Computed values

formula  symmetry  system  theory  remark  result
W  Im-3m  under a constant hydrostatic pressure of 8 GPa, in tension along [100], other stresses relaxed, stress and strain counted from the hydrostatic state  r2SCAN  -  true axial stress σ_t under 15% tensile strain 34.6 GPa; true axial stress σ_t under 17.5% tensile strain 33.9 GPa
cubic AlAs (aluminum arsenide)  F-43m, #216  tensile loading in the [110] direction, uniaxial stress state  r2SCAN  -  true axial stress σ_t under 15% tensile strain 12.4 GPa; true axial stress σ_t under 17.5% tensile strain 13.5 GPa; true axial stress σ_t under 20% tensile strain 14.4 GPa; true axial stress σ_t under 22.5% tensile strain 15.1 GPa; true axial stress σ_t under 25% tensile strain 15.6 GPa; true axial stress σ_t under 27.5% tensile strain 15.7 GPa
Si  Fd-3m  in tension along [111], other stresses relaxed  r2SCAN  -  true axial stress σ_t under 1% tensile strain 1.91 GPa; true axial stress σ_t under 2.5% tensile strain 4.69 GPa; true axial stress σ_t under 5% tensile strain 9.03 GPa; true axial stress σ_t under 7.5% tensile strain 12.9 GPa; true axial stress σ_t under 10% tensile strain 16.2 GPa; true axial stress σ_t under 12.5% tensile strain 18.8 GPa
tetragonal WSi2 (tungsten disilicide)  I4/mmm, #139  C11b-type structure, tensile axis [001], uniaxial stress state  r2SCAN  past the first instability in r2SCAN  true axial stress σ_t under 10% tensile strain 34.3 GPa; true axial stress σ_t under 12.5% tensile strain 37.4 GPa; true axial stress σ_t under 15% tensile strain 38.8 GPa; true axial stress σ_t under 17.5% tensile strain 39.2 GPa; true axial stress σ_t under 20% tensile strain 38.1 GPa
AlN (aluminum nitride)  P63mc, #186  ordered substitutional alloy with Fe occupying 1/8 of the Al sites, wurtzite phase, neutral Al7FeN8 cell with P3m1 symmetry, under uniaxial tensile stress in the [0001] direction  RPBE  -  true axial stress σ_t under 1% tensile strain 2.93 GPa; true axial stress σ_t under 2.5% tensile strain 7.43 GPa; true axial stress σ_t under 5% tensile strain 14.9 GPa; true axial stress σ_t under 7.5% tensile strain 21.9 GPa; true axial stress σ_t under 10% tensile strain 27.9 GPa; true axial stress σ_t under 12.5% tensile strain 32.4 GPa
cubic Al (aluminum)  Fm-3m, #225  tensile loading in the [100] direction, uniaxial stress state  PBEsol  past the first instability in r2SCAN  true axial stress σ_t under 35% tensile strain 13.4 GPa; true axial stress σ_t under 37.5% tensile strain 13.4 GPa; true axial stress σ_t under 40% tensile strain 13.4 GPa; true axial stress σ_t under 42.5% tensile strain 13.2 GPa; true axial stress σ_t under 45% tensile strain 13.0 GPa
cubic InP (indium(III) phosphide)  F-43m, #216  stretched along [100] with all other stress components relaxed to a constant 4 GPa hydrostatic pressure, stress and strain in excess of their hydrostatic values  RPBE  -  true axial stress σ_t under 1% tensile strain 0.55 GPa; true axial stress σ_t under 2.5% tensile strain 1.42 GPa; true axial stress σ_t under 5% tensile strain 3.02 GPa; true axial stress σ_t under 7.5% tensile strain 4.74 GPa; true axial stress σ_t under 10% tensile strain 6.56 GPa; true axial stress σ_t under 12.5% tensile strain 8.44 GPa
GaAs (gallium(III) arsenide)  F-43m, #216  ordered substitutional alloy with Al occupying 1/4 of the Ga sites, neutral Ga3AlAs4 supercell, space group P-43m, uniaxial tension along [111], all other stress components relaxed  r2SCAN  -  true axial stress σ_t under 15% tensile strain 13.4 GPa; true axial stress σ_t under 16.2% tensile strain 13.3 GPa; true axial stress σ_t under 16.9% tensile strain 13.3 GPa; true axial stress σ_t under 17.5% tensile strain 12.9 GPa
GaN (gallium(III) nitride)  P63mc, #186  ordered substitutional alloy with Al occupying 1/2 of the Ga sites, WZ structure, P3m1 GaAlN2 cell, charge state q = 0, Al substituted on whole (0001) planes, tension ∥ [0001], other σ_ij = 0  RPBE  -  true axial stress σ_t under 13.5% tensile strain 30.3 GPa; true axial stress σ_t under 15% tensile strain 30.0 GPa; true axial stress σ_t under 17.5% tensile strain 24.8 GPa
rhombohedral LiTaO3 (lithium tantalate)  R3c, #161  LiNbO3-type crystal, [10-11] tensile test, cell otherwise free to relax  RPBE  -  true axial stress σ_t under 1% tensile strain 1.76 GPa; true axial stress σ_t under 2.5% tensile strain 4.14 GPa; true axial stress σ_t under 5% tensile strain 6.90 GPa; true axial stress σ_t under 6.2% tensile strain 7.26 GPa
tetragonal MoSi2 (molybdenum disilicide)  I4/mmm, #139  C11b phase, tensile loading in the [001] direction at a fixed hydrostatic pressure of −2 GPa, remaining stresses relaxed, stress and strain measured from the hydrostatically loaded crystal  r2SCAN  past the first instability in r2SCAN  true axial stress σ_t under 10% tensile strain 30.8 GPa; true axial stress σ_t under 12.5% tensile strain 33.7 GPa; true axial stress σ_t under 15% tensile strain 35.5 GPa; true axial stress σ_t under 17.5% tensile strain 36.1 GPa; true axial stress σ_t under 20% tensile strain 35.6 GPa; true axial stress σ_t under 22.5% tensile strain 33.9 GPa
orthorhombic NiSi (nickel monosilicide)  Pnma, #62  MnP-type, b < a < c, uniaxial tension along [100], all other stress components relaxed  r2SCAN  not well converged with the k-mesh, so an early peak may not be real  true axial stress σ_t under 1% tensile strain 1.71 GPa; true axial stress σ_t under 2.5% tensile strain 3.61 GPa; true axial stress σ_t under 3.1% tensile strain 4.44 GPa; true axial stress σ_t under 3.8% tensile strain 5.18 GPa; true axial stress σ_t under 4.1% tensile strain 5.26 GPa
cubic Ta (tantalum metal)  Im-3m, #229  stretched along [111] with all other stress components relaxed to a constant 8 GPa hydrostatic pressure, stress and strain in excess of their hydrostatic values  r2SCAN  past the first instability in r2SCAN  true axial stress σ_t under 37.5% tensile strain 34.9 GPa; true axial stress σ_t under 40% tensile strain 34.2 GPa
cubic CoSi2 (cobalt disilicide)  Fm-3m, #225  fluorite-type structure, in uniaxial strain normal to (110), lateral lattice held  RPBE  -  true axial stress σ_t under 1.2% tensile strain 3.23 GPa; true axial stress σ_t under 3% tensile strain 7.77 GPa; true axial stress σ_t under 6% tensile strain 14.5 GPa; true axial stress σ_t under 9% tensile strain 19.2 GPa; true axial stress σ_t under 12% tensile strain 22.5 GPa
TaN  Fm-3m  in tension along [111], other stresses relaxed  r2SCAN  in r2SCAN the structure is unstable, or nearly so, even before it's strained  true axial stress σ_t under 1% tensile strain 1.25 GPa; true axial stress σ_t under 2.5% tensile strain 3.10 GPa; true axial stress σ_t under 5% tensile strain 6.54 GPa; true axial stress σ_t under 7.5% tensile strain 9.77 GPa; true axial stress σ_t under 10% tensile strain 11.9 GPa; true axial stress σ_t under 12.5% tensile strain 14.1 GPa
cubic NiAl (nickel monoaluminide)  Pm-3m, #221  tensile loading in the [110] direction, uniaxial stress state  PBEsol  past the first instability in r2SCAN  true axial stress σ_t under 25% tensile strain 25.7 GPa; true axial stress σ_t under 27.5% tensile strain 25.4 GPa
cubic Mo (molybdenum)  Im-3m, #229  tensile loading in the [110] direction, uniaxial stress state  r2SCAN  -  true axial stress σ_t under 1% tensile strain 2.92 GPa; true axial stress σ_t under 2.5% tensile strain 7.35 GPa; true axial stress σ_t under 5% tensile strain 14.2 GPa; true axial stress σ_t under 7.5% tensile strain 20.4 GPa; true axial stress σ_t under 10% tensile strain 25.3 GPa; true axial stress σ_t under 12.5% tensile strain 29.2 GPa
TiN  Fm-3m  in tension along [111], other stresses relaxed  RPBE  past the first instability in r2SCAN  true axial stress σ_t under 32.5% tensile strain 90.5 GPa; true axial stress σ_t under 35% tensile strain 93.1 GPa; true axial stress σ_t under 37.5% tensile strain 95.0 GPa; true axial stress σ_t under 40% tensile strain 96.3 GPa; true axial stress σ_t under 42.5% tensile strain 96.6 GPa; true axial stress σ_t under 45% tensile strain 95.8 GPa
cubic Ir (iridium)  Fm-3m, #225  uniaxial strain ⊥ (110), zero transverse strain  RPBE  -  true axial stress σ_t under 1.2% tensile strain 7.14 GPa; true axial stress σ_t under 3% tensile strain 16.2 GPa; true axial stress σ_t under 6% tensile strain 27.5 GPa; true axial stress σ_t under 9% tensile strain 34.8 GPa
hexagonal Ru (ruthenium metal)  P63/mmc, #194  stretched along [0001] with all other stress components relaxed to a constant 4 GPa hydrostatic pressure, stress and strain in excess of their hydrostatic values  r2SCAN  -  true axial stress σ_t under 1% tensile strain 6.03 GPa; true axial stress σ_t under 2.5% tensile strain 14.5 GPa; true axial stress σ_t under 5% tensile strain 27.2 GPa; true axial stress σ_t under 7.5% tensile strain 37.7 GPa
cubic RuAl (ruthenium aluminide)  Pm-3m, #221  stretched along [100] with all other stress components relaxed to a constant 8 GPa hydrostatic pressure, stress and strain in excess of their hydrostatic values  PBEsol  -  true axial stress σ_t under 1% tensile strain 2.49 GPa; true axial stress σ_t under 2.5% tensile strain 6.01 GPa; true axial stress σ_t under 5% tensile strain 11.4 GPa; true axial stress σ_t under 7.5% tensile strain 16.1 GPa; true axial stress σ_t under 10% tensile strain 20.1 GPa; true axial stress σ_t under 12.5% tensile strain 23.5 GPa
SrTiO3  Pm-3m  cubic perovskite structure, in tension along [100], other stresses relaxed  PBEsol  in r2SCAN the structure is unstable, or nearly so, even before it's strained  true axial stress σ_t under 30% tensile strain 23.4 GPa
cubic RuSi (ruthenium monosilicide)  Pm-3m, #221  tensile loading in the [110] direction, uniaxial stress state  PBEsol  past the first instability in r2SCAN  true axial stress σ_t under 22.5% tensile strain 34.4 GPa; true axial stress σ_t under 25% tensile strain 34.6 GPa; true axial stress σ_t under 27.5% tensile strain 34.4 GPa; true axial stress σ_t under 30% tensile strain 33.9 GPa; true axial stress σ_t under 32.5% tensile strain 33.2 GPa
tetragonal TaAl3 (tantalum trialuminide)  I4/mmm, #139  D022 structure, in tension along [001], other stresses relaxed  r2SCAN  -  true axial stress σ_t under 15% tensile strain 29.0 GPa
cubic CdTe (cadmium telluride)  F-43m, #216  tensile loading in the [111] direction, uniaxial stress state  PBEsol  -  true axial stress σ_t under 15% tensile strain 6.88 GPa; true axial stress σ_t under 16.5% tensile strain 7.03 GPa; true axial stress σ_t under 17% tensile strain 7.01 GPa; true axial stress σ_t under 17.5% tensile strain 6.95 GPa; true axial stress σ_t under 18.1% tensile strain 6.86 GPa; true axial stress σ_t under 18.8% tensile strain 6.66 GPa
cubic Al3Sc (scandium trialuminide)  Pm-3m, #221  ordered fcc (L1_2), tensile axis ∥ [100], σ_ij = 0 except for the axial component  RPBE  -  true axial stress σ_t under 1% tensile strain 1.63 GPa; true axial stress σ_t under 2.5% tensile strain 3.93 GPa; true axial stress σ_t under 5% tensile strain 7.19 GPa; true axial stress σ_t under 7.5% tensile strain 9.82 GPa; true axial stress σ_t under 10% tensile strain 11.3 GPa; true axial stress σ_t under 12.5% tensile strain 12.2 GPa
cubic NbN (niobium mononitride)  Fm-3m, #225  tensile loading in the [111] direction, uniaxial stress state  PBEsol  in r2SCAN the structure is unstable, or nearly so, even before it's strained  true axial stress σ_t under 1% tensile strain 1.94 GPa; true axial stress σ_t under 2.5% tensile strain 5.08 GPa; true axial stress σ_t under 5% tensile strain 10.8 GPa; true axial stress σ_t under 7.5% tensile strain 15.7 GPa; true axial stress σ_t under 10% tensile strain 19.7 GPa; true axial stress σ_t under 11.2% tensile strain 20.5 GPa
Ge (germanium)  Fd-3m, #227  ordered substitutional alloy with Sn occupying 1/2 of the Ge sites, neutral GeSn supercell, space group F-43m, uniaxial tension along [111], all other stress components relaxed  r2SCAN  -  true axial stress σ_t under 15% tensile strain 10.6 GPa; true axial stress σ_t under 17.5% tensile strain 10.9 GPa; true axial stress σ_t under 20% tensile strain 10.8 GPa; true axial stress σ_t under 22.5% tensile strain 10.6 GPa
cubic PtAl2 (platinum dialuminide)  Fm-3m, #225  fluorite structure, uniaxial tension along [100], all other stress components relaxed  RPBE  past the first instability in r2SCAN  true axial stress σ_t under 10% tensile strain 6.87 GPa; true axial stress σ_t under 12.5% tensile strain 8.38 GPa; true axial stress σ_t under 15% tensile strain 10.2 GPa; true axial stress σ_t under 17.5% tensile strain 11.9 GPa; true axial stress σ_t under 20% tensile strain 13.8 GPa; true axial stress σ_t under 22.5% tensile strain 15.8 GPa
hexagonal Si3N4 (silicon nitride)  P63/m, #176  beta-Si3N4 lattice, one-dimensional strain perpendicular to the (0001) planes, laterally clamped  PBEsol  -  true axial stress σ_t under 18% tensile strain 54.2 GPa; true axial stress σ_t under 21% tensile strain 56.8 GPa; true axial stress σ_t under 24% tensile strain 58.2 GPa; true axial stress σ_t under 27% tensile strain 58.8 GPa; true axial stress σ_t under 30% tensile strain 58.7 GPa; true axial stress σ_t under 33% tensile strain 57.9 GPa
cubic Rh (rhodium metal)  Fm-3m, #225  stretched along [100] with all other stress components relaxed to a constant 8 GPa hydrostatic pressure, stress and strain in excess of their hydrostatic values  r2SCAN  run without spin, though a magnetic state lies lower at the highest stress  true axial stress σ_t under 1% tensile strain 3.58 GPa; true axial stress σ_t under 2.5% tensile strain 8.73 GPa; true axial stress σ_t under 5% tensile strain 16.7 GPa; true axial stress σ_t under 7.5% tensile strain 23.7 GPa; true axial stress σ_t under 10% tensile strain 29.5 GPa
TiAl  P4/mmm  L10 structure, in tension along [001], other stresses relaxed  RPBE  past the first instability in r2SCAN  true axial stress σ_t under 20% tensile strain 20.5 GPa; true axial stress σ_t under 22.5% tensile strain 22.3 GPa; true axial stress σ_t under 25% tensile strain 23.8 GPa; true axial stress σ_t under 27.5% tensile strain 24.9 GPa; true axial stress σ_t under 30% tensile strain 25.8 GPa; true axial stress σ_t under 32.5% tensile strain 26.3 GPa